An F atom (in C4F6; bonded to C; F-C 1.36 Å; one of 4 alike) of reacted hexafluorobutadiene (inserted into a surface Si-O bond) on dried non-crystalline SiO2 with strained, surface-exposed Si and free OH at an areal density of 1.4 nm⁻² (surface concentration Γ = 0.69 nm⁻²) was studied in r²SCAN ΔSCF on r²SCAN+rVV10 geometries (remark: its lab check passed, but had no case like this; one small patch, and a learned potential made the glass; the surface is metastable, as it has a lower form; other products may be lower), where its fluorine 1s ionisation energy referred to the adsorbate-free surface's vacuum level after calibration against a single measured line equals 693.16 eV.